compound; symmetry; case; method; remark; result
CaTi2O4; Cmcm; Pb substituting for Ti, 1 in 12; r²SCAN; -; "lattice parameter a 3.082 Å; b 9.851 Å; lattice parameter c 10.22 Å; mean dopant-site bond length (CN = 6) 2.387 Å; atomic volume change ΔΩ/Ω0 3.802 %"
Ga5AlNP5; Pm, no. 6; Cd_Ga defect (site 4 of 5), site fraction 1/10; AM05; -; theoretical occupied-unoccupied gap 0.000 eV
Cu2HfSSe2; P-1, no. 2; neutral Xe_i defect, 24-atom cell, chemical potentials of the pure elements; HSE; -; E_f 6.6 eV
Ni5PbAs; P4/mmm, no. 123; -; r²SCAN; -; "lattice parameter a 3.778 Å; lattice parameter c 6.493 Å; calculated density 10.31 g/cm^3; mean NN distance 2.423 Å; average bond length from Pb to its 12 closest atoms 2.673 Å"
Ti4Mo; P-1, no. 2; neutral Va_Ti defect (next to 4 Mo and 10 Ti), 30-atom supercell, Ti-rich conditions; MS-B86bl; doubtful: it includes the strain energy of another functional's geometry; E_f 0.5 eV
MgIr2O6; P42/mnm, no. 136; -; r²SCAN; -; "lattice parameter a 4.520 Å; lattice parameter c 9.276 Å"
RbGeBr2I; P21/m, no. 11; neutral Va_I defect, 30-site supercell; LDA; -; "cell spin magnetic moment 1 Bohr magnetons; largest on-site spin moment 0.177 Bohr magnetons"
La2PdZn; P21/m; (010) surface, 9.2 Å film; rev-vdW-DF2; doubtful: it includes the strain energy of another functional's geometry; γ_surf 1.0 J/m^2
Zr6FeCo5; Cmmm; (010) surface, 13.3 Å film; GGA-PBEsol; -; net spin moment 0.2 μB per atom
Sc2InSe; P63/mmc, no. 194; -; PET-OMAD-S (machine-learned potential); -; "Hill-averaged shear modulus GH 39.29 GPa; Young's modulus (Voigt–Reuss–Hill average) 99.99 GPa; C11 107.4 GPa; C12 47.29 GPa; C13 56.80 GPa; C33 127.3 GPa"
Ag7Cu; Cmmm; -; HSE; -; theoretical E_gap 0.0 eV
Zr4S7Se; Cm, no. 8; atomically thin sheet, 3 layers thick; LDA; -; effective mass of electrons 0.43 m₀
K3SeO4F; I4/mcm; Br substituting for F, 1 in 4; DD-RSH-CAM; -; "theoretical maximum gap around the Fermi energy 8.590 eV; theoretical occupied-unoccupied gap 8.590 eV"
WRu2Ga; P4/mmm, no. 123; (110) facet, 4.2 Å slab; r²SCAN; -; mean density of states in a window of roughly ±0.2 eV centred on EF 0.757 states/eV per atom
KMnSbI6; P312, no. 149; neutral Va_I defect, 27-site supercell; HSE; -; "theoretical occupied-unoccupied gap 1.490 eV; cell spin magnetic moment 16 Bohr magnetons; largest on-site spin moment 4.521 Bohr magnetons"
TiFeCoGa; F-43m; (110) surface, 6.1 Å film; r²SCAN; doubtful; "mean density of states in a window of roughly ±0.2 eV centred on EF 0.704 states/eV per atom; spin polarization near the Fermi level -39.86 %; largest on-site spin moment 2.644 Bohr magnetons"